First-principles data

PBEsol+DMFT at 600 K with U = 12 eV and a fixed double counting, paramagnetic predicts that polydymite (trinickel tetrasulfide) (u: 12.0, double counting: fixed, kelvin: 600) has a paramagnet's gap by DMFT of 0.0 eV, a mass enhancement by DMFT of 1.40, an electronic heat capacity coefficient γ by DMFT, per formula unit of 15.8 mJ/(mol K²), a paramagnet's largest lasting local moment along one axis by DMFT of 0.10 μB and a largest instantaneous local moment along one axis by DMFT of 1.13 μB. r²SCAN+rVV10 gives AgCu2SbS4 (I-42m, No. 121) a bulk modulus of 73 GPa. DFT (r2SCAN) predicts that SrAg2Se2 (I4_1/amd, No. 141) has a bulk modulus of 37 GPa. r²SCAN+rVV10 gives Ag2ZnIn (Cmcm) a volume of 17.4 Å³/atom.